DFT results

With r²SCAN, we obtain for CuAl₂ (space group No. 71) a spectral width of the hyperbolic region of 0.00 eV, a C*ab of 4, a perceptual lightness L* of 88, an a* value of 4, a yellowness (b*) of 2 and a smallest eigenvalue of the plasma frequency tensor of 9.32 eV.